DFT results

When off-center substitutional O at the Cu site in Cu in Fm-3m is calculated with DFT-r2SCAN (remark: not checked against measurements), the formation energy relative to that of O's most stable site is 0.29 eV.

When La3Pt4Zn4 in Immm (r2SCAN structure, axes a < b < c) is calculated with DFT-r2SCAN, the mean Fermi velocity is 4.92 ×10⁵ m/s.

We ran LAK ΔSCF on r2SCAN geometries on an O atom (neighbours Zn at 2.10 Å (which has 4 O), In at 2.15 Å (6 O), In at 2.18 Å (6 O), In at 2.32 Å (6 O); 2.55 Å from the defect) at interstitial H (charge -1; as H on metal; nearest metals Zn at 1.8 Å, In at 2.0 Å, Zn at 2.1 Å, Ga at 3.1 Å and Ga at 3.4 Å) in a-InGaZnO4 obtained at a quenching rate of 3 K ps⁻¹ (remark: not checked against measurements; a learned potential made the glass; usually not the lowest form at this charge; includes a lasting rearrangement of the glass; without the cell's charged background, about 0.2 eV higher per unit of positive charge) and found that its core-level O 1s binding-energy shift (relative to its element's mean in the defect-free film) is -0.78 eV.

When the gas-phase reaction Si(CH3)3(N(CH3)2) + B(OH)(OSiH3)2 → Si(CH3)3(OB(OSiH3)2) + HN(CH3)2 (second reactant: a molecular model of boron's hydroxyl; surface modeled: silica) is calculated with ωB97X-D3(BJ), the Si-O distance (new bond in the first product) is 1.68 Å, the Si-O Mayer bond order (new bond in the first product) is 1.01, the Hirshfeld charge on the Si at the reaction site in the first product is 0.46 e, the H-N distance (new bond in the second product) is 1.01 Å and the H-N Mayer bond order (new bond in the second product) is 0.98.

When a C atom (in C2H6N; bonded to 3 H and N; one of 2 alike) of the adsorbed product of the step Hf(NMe2)4 → Hf(NMe2)3* + NMe2* on pristine InP(110) (at a coverage of 0.68/nm²) is calculated with HSE06 ΔSCF on r2SCAN+rVV10 geometries (remark: its lab check passed, but had no case like this; the product may have lower forms), the core-level C 1s binding energy (from the vacuum level of the adsorbate-free surface, calibrated to one measured line) is 289.55 eV.

When one Kr atom in Al2O3 glass is calculated with PBE0-D3(BJ) on r2SCAN+rVV10 geometries (remark: not checked against measurements; a learned potential made the glass; in some cells the gas only turns or shifts at the saddle, or one of the path's saddles is unconfirmed, so the barrier may be too low, or a lower path may be missing, or the top is approximate, as no saddle converged), the barrier to permeation (highest point of the easiest path through the glass, relative to the free gas, median over 5 cells) is 6.23 eV and the barrier to diffusion (highest point of the easiest path through the glass, relative to the lowest site, median over 5 cells) is 4.62 eV.

We ran r2SCAN+rVV10 on the reaction Si-O + HF → Si-F + H-O of one molecule with one Si-O bond in SiO2 glass (at one 1.65 Å bond picked for a low product, with the attacked Si bonded to 4 O, and the leaving O to 2 Si at an angle of 157° to the bond, in the product) (remark: a learned potential made the glass) and found that its distance from the attacked Si to the leaving O is 3.02 Å, its distance from the attacked Si to the molecule's F is 1.59 Å, its distance from the molecule's F to the transferred H is 2.16 Å and its distance from the leaving O to the transferred H is 0.97 Å.

We ran harmonic transition-state theory on rev-vdW-DF2 on the surface reaction CHCHCCH(ads) + O(ads) → CHCHCC(ads) + OH(ads) on Ru(10-15) (remark: this method missed its lab check on barriers) and found that its log10 of the forward rate constant in s⁻¹ (200 °C, per site at unit coverages) is 0.0, its log10 of the forward rate constant in s⁻¹ (300 °C, per site at unit coverages) is 2.4, its log10 of the forward rate constant in s⁻¹ (400 °C, per site at unit coverages) is 4.1 and its log10 of the backward rate constant in s⁻¹ (300 °C, per site at unit coverages) is 3.4.